r2SCAN with semicore states run on amorphous oxide with a metal composition of In:Ga:Zn = 3:2:1, In atom (bonded to 6 O at 2.06 to 2.51 Å), no defects, quench #6 (remark: such values missed their lab check, which had only other elements; a learned potential made the glass) finished: indium-115 quadrupolar coupling C_Q = -176 MHz
LAK on r2SCAN geometries run on amorphous oxide with a metal composition of In:Ga:Zn = 1:3:6, O atom (bonded to 2 Ga and 1 Zn at 1.81 to 1.97 Å), no defects, quench #7 (remark: such values missed their lab check; a learned potential made the glass) finished: nuclear quadrupole coupling constant C_Q of ¹⁷O = 4.25 MHz
DD-r2SCAN run on α-quartz SiO2 (space group P3221), Zr on Si's site next to interstitial H, net spin 0 μB at charge +1 and 1 μB at charge 0 (remark: one charge is never the lowest (negative U); such values missed their lab check) finished: free-to-bound emission linewidth at 0 K (electron capture in charge state +1) = 0.60 eV, spectral width of the emission at T = 0 K (h⁺ capture, initial q = 0) = 0.59 eV
PBE0-D4//rev-vdW-DF2 run on sublimation Al3(C6H18PSi2)3H6(s) → Al3(C6H18PSi2)3H6(g) (C6H18PSi2 has SMILES C[Si](C)(C)[P-][Si](C)(C)C), molecular crystal, space group P63 (remark: the same calculation in rev-vdW-DF2 missed its lab check on differences between like compounds) finished: E_sub (no ZPE or thermal corrections) = 143.1 kJ mol⁻¹, latent heat of sublimation at 298 K = 139.1 kJ mol⁻¹, D4 term of the sublimation energy excluding zero-point and thermal effects = 159.8 kJ mol⁻¹
RPBE on rescaled r2SCAN geometries run on Al3Nb (space group I4/mmm, No. 139), sulfur interstitial, S incorporated from H2S with loss of H2, at its preferred site coordinated to 3 Al and 2 Nb (remark: not checked against measurements) finished: E_sol (no ZPE) = 3.94 eV, ZPE-corrected solution energy (ZPE from r2SCAN) = 3.89 eV
DD-PBE0 on HSE06 geometries run on GaN, scandium–vacancy complex (Sc_Ga–V_Ga), charge -1, spin 1, about Cs symmetry, nucleus: Ga with 4 N at 1.92 to 1.96 Å, 1.92 Å from the atom with the most spin, mean of 2 alike (remark: the isotropic part lacks core polarization) finished: A_iso(⁶⁹Ga) = -48.8 MHz, dipolar hyperfine coupling T(⁶⁹Ga) (A∥ = A_iso + 2T) = 0.38 MHz
r2SCAN with HSE06 band edges run on luzonite Ga3AlAs4 (space group P-43m), Sr on Al's site, an ordered alloy (remark: a lower state may be missing; a further charge may be stable; this method missed its lab check) finished: highest stable defect charge state = 0.00 e, lowest thermodynamically stable charge state = -1 e
HSE06 on r2SCAN geometries run on amorphous Ga-Zn oxide (Ga:Zn = 5:1), Ga atom (bonded to 4 O; 3.60 Å from the defect) at interstitial H (charge -1; as a hydroxyl; nearest metals Ga at 2.3 Å, Ga at 2.3 Å, Zn at 3.0 Å, Ga at 3.0 Å and Ga at 3.1 Å) (remark: such values missed their lab check; a learned potential made the glass; the structure isn't a minimum in HSE06; metals trap two of the electrons) finished: C_Q (e²qQ/h) of ⁷¹Ga = -17.3 MHz